Within DD-PBE0 on HSE06 geometries, Vac_O in o-hafnium oxide (Pca2₁, no. 29) (charge -1, spin 1/2, on the O site with 4 Hf at a mean 2.18 Å, about C1 symmetry, nucleus: Hf with 6 O at 2.08 to 2.40 Å, with the most spin) (remark: hardly checked against measurements for such a metal; the electron may be partly the host's own; the orbital term is left out, and may be large; the isotropic part lacks core polarization) is found to have a ¹⁷⁷Hf isotropic hyperfine parameter a_iso of -8.13 MHz and an axial part (A∥ − A_iso)/2 of the ¹⁷⁷Hf hyperfine tensor of 4.67 MHz.